Computed values

1. Ti₃O in P312, -2% biaxial strain in the (0001) plane: DFT-PBEsol strain normal to the (0001) plane 1.185 %
2. BaK₂S₂ in P3̄m1: PBE0 calculated band gap 4.48 eV
3. Pb2Si3CGe4 in R3m: r2SCAN+rVV10 density of states within about 0.2 eV of the Fermi level 0.208 states/eV per atom
4. MoTi₂Se₆ in C2/m, on the lattice of MoSn2Se6: rVV10 net moment 0.23 μB/atom
5. NaFeCrO₄ in P4₃22: PBE+U net moment 0.43 μB/atom
6. HfZrS2Se2 in P3m1, -1.2% biaxial strain in the (0001) plane: DFT (LDA) volume 21.7 Å³/atom
7. Ga₂AlAs₃ in P3m1: GFN1-xTB (tight binding) volume 23.2 Å³/atom
8. ZrMoCN in P3m1, -3% uniaxial strain along [0001]: DFT-r2SCAN lattice constant a 3.148 Å, lattice constant c 5.461 Å, density 7.552 g/cm³, mean distance to the nearest neighbour 2.221 Å, shortest distance from C to its first shell of neighbours 2.173 Å, longest distance from C to its first shell of neighbours 2.367 Å